DFT results

r²SCAN predicts that Ir3Lu2Ru (space group P63/mmc, no. 194) has a root mean square Fermi velocity of 3.22 10⁵ m/s, a plasma energy along the a direction of 3.10 eV, a plasma frequency for light polarized along b of 3.10 eV and a ħω_p,c of 4.44 eV. r2SCAN (on a learned potential's structures, which DFT didn't relax again where its forces were small, with any size correction from that potential's own relaxations) predicts that Gd2MgO4 (space group Pnma, no. 62) (remark: here with no correction for the supercell's size) has a 3D percolation barrier for interstitial H migration of 1.046 eV. r²SCAN predicts that AuCu6 (space group R-3m, no. 166) has a ΔEf of 0.03 eV/atom. rev-vdW-DF2 gives AsCdI (space group Cmcm, no. 63) a total magnetic moment per atom of 0.00 Bohr magnetons per atom. HSE06 predicts that La2N2S (space group C2/c, no. 15) has a calculated min. direct gap of 1.40 eV, a calculated Eg (with SOC) of 1.29 eV, a crystal density of 5.93 g cm⁻³ and an E_hull (compound itself excluded from the hull) of -30 meV per atom. r2SCANh gives Nb8NiO32Y7 (space group P1, no. 1) an atomic volume of 12.1 Å³/atom. LDA gives a (103)-oriented surface of Ge2Mg5Sr (space group Immm, no. 71) a surface formation energy of 0.77 J m-2. r2SCAN+rVV10 predicts that Ga3RuSm3 (space group Cmcm, no. 63) has an atomic volume of 22.1 Å³/atom.